| crystal | space group | system | functional | remark | result |
|---|---|---|---|---|---|
| AgCuHgSiSe4 | I-4 | - | r2SCAN+rVV10 | - | strong optical absorption onset E_onset at 10 μm⁻¹ 1.498 eV; reflectivity at 589 nm 27.51 %; real part of the complex refractive index at 589 nm 2.896; extinction coefficient κ (λ = 589 nm) 0.895; real part of the complex refractive index at 193 nm 2.071; extinction coefficient κ (λ = 193 nm) 1.632 |
| Zr4N5 | I4/m | +1.6% biaxial strain in the (001) plane | r2SCAN | - | N(E) within ~0.2 eV of E_F 0.219 states/eV per atom; E_strained − E_unstrained 5.063 meV/atom; half-trace of the in-plane stress tensor (compression negative) 3.597 GPa |
| SrPt₃B | P4mm | - | AM05 | - | formation enthalpy -0.6 eV per atom |
| ScRhGaAl4 | P4/mmm | - | MS0 | - | atomic volume 17 Å³/atom |
| C4H12Si | Pnma | at 6 GPa | rVV10 | - | m_e* 0.62 m_0 |
| SrCd₅Bi₄ | P3̄m1 | under uniaxial strain of -1% in the [112̄0] direction | SevenNet-0 (machine-learned potential) | doubtful: the cells may differ in a second way, such as a distortion that only some of them made, so their differences needn't come from the stated change | E_strained − E_unstrained -1.356 meV/atom; uniaxial normal stress (compression negative) -0.049 GPa |
| Ba₂Ca₂As₂O | I4/mmm | - | r2SCAN | - | theoretical min. direct gap 0.839 eV |
| RbKHfCl₆ | I4̄ | - | LAK | - | formation enthalpy -2.4 eV per atom |